Calculated properties

Compound, Space group, Case, Theory, Remark, Result
MnAg6Pt2, "Immm, orthorhombic", -, PET-OMat-S (machine-learned potential), -, V/N 17 A^3/atom
La4AgZn3, "P4/mmm, tetragonal", "Mg substituting for Ag (MgAg), 1 out of 4", r2SCAN meta-GGA, -, density of states within about 0.4 eV of the Fermi energy 0.901 states/eV per atom
Au5Cu7, "C2/m, monoclinic", "neutral Au vacancy defect (VAu) (next to 5 Au and 7 Cu), Cu-rich case, periodic cell with 36 atoms", PET-OMat-S (machine-learned potential), -, E_form 0.8 eV
GeBi2S2Te2, "R3m, rhombohedral", -, r2SCAN+rVV10, -, enthalpy of formation -0.3 eV/atom
La6Ir2CoAu, "R3, rhombohedral", "Pd substituting for Au (PdAu), 1 out of 4", HSE06 hybrid DFT, -, density of states within about 0.4 eV of the Fermi energy 0.604 states/eV per atom
Cs2SrSn2S4, "C2/m, monoclinic", -, HSE06 hybrid DFT, -, calculated widest DOS gap near the Fermi level EF 1.416 eV; calculated ε(lowest unoccupied) − ε(highest occupied) 1.416 eV
cadmium indate, "I41/amd, tetragonal", "Tl substituting for Cd (TlCd), 1 out of 4", DFT (PBEsol), doubtful, total spin magnetic moment of the cell 0.104 μB; maximum site-projected spin moment 0.015 μB
MoNi6Al, "P4/mmm, tetragonal", -, PBEsol+DMFT, -, largest lasting magnetic moment of any d shell in the paramagnetic regime 0.265 μB; largest equal-time local magnetic moment of any d shell 1.789 μB
Au3In, Pm-3m, "neutral C interstitial, 32-atom cell", HSEsol, -, density of states within about 0.4 eV of the Fermi energy 0.278 states/eV per atom
Hf2V2C3, "C2/m, monoclinic", "(001)-oriented surface, 5.0-Å-thick slab", r2SCAN meta-GGA, -, calculated band gap 0.0 eV
La4RuIr, "Cmmm, orthorhombic", "(100)-oriented surface, 14.1-Å-thick slab", r2SCAN+SOC, -, specific surface energy 0.7 J/m^2
Y4Ag, I4/mmm, -, DFT (PBEsol), -, V/N 28 A^3/atom
Co3PtPd2, C2/m, "(100) surface, 21.9 Å film", DFT (PBEsol), -, density of states within about 0.2 eV of the Fermi energy 1.099 states/eV per atom; spin polarisation near the Fermi level -68.90 %; maximum site-projected spin moment 1.992 μB
RbKS, "Pnma, orthorhombic", -, r2SCAN meta-GGA, -, enthalpy of formation -1.3 eV/atom
Hf2TiSe6, "P-31m, trigonal", -, r2SCAN+rVV10, -, calculated band gap 0.3 eV
Ag4Zn5, -, "thin (100)-oriented layer, slab thickness ca. 8 Å, Miller indices {110} in the underlying cubic lattice, Cu substitution at the outermost Ag positions", optPBE-vdW, -, vacuum work function 4.3 eV
Ba4Bi2O, P21/m, "neutral Ba vacancy (site 3 of 3), 28-atom cell", DD-PBE0, "doubtful: a hybrid seldom loses a moment, so this one has probably kept a false state from its start", calculated widest DOS gap near the Fermi level EF 0.580 eV; total spin magnetic moment of the cell 0.000 μB; maximum site-projected spin moment 0.255 μB
Cu3Sn, "Pm-3m, cubic", "(111)-oriented surface, 11.0-Å-thick slab", DFT (PBEsol), -, specific surface energy 0.9 J/m^2
Fe2AlGe, Fm-3m, "Zn substituting for Fe, 1 in 16", DFT (PBEsol), doubtful, total spin magnetic moment of the cell 0.000 μB
ScZrZn2, "P4/mmm, tetragonal", "(110)-oriented surface, 11.5-Å-thick slab", r2SCAN+SOC, -, density of states within about 0.2 eV of the Fermi energy 0.759 states/eV per atom
ZrTi3N4, "I4/mmm, tetragonal", "(100)-oriented surface, 8.6-Å-thick slab", DFT-LDA, -, density of states within about 0.2 eV of the Fermi energy 0.494 states/eV per atom
Zr2IrZn, "P21/m, monoclinic", "(100)-oriented surface, 10.1-Å-thick slab", SG4, -, vacuum work function 4.1 eV
Hf2In5, P4/mbm, "(100) surface, 15.3 Å film", r2SCAN meta-GGA, -, density of states within about 0.2 eV of the Fermi energy 0.672 states/eV per atom
Cu2GeS2Se, "Imm2, orthorhombic", "(010)-oriented surface, 11.2-Å-thick slab", DFT-LDA, -, vacuum work function 4.7 eV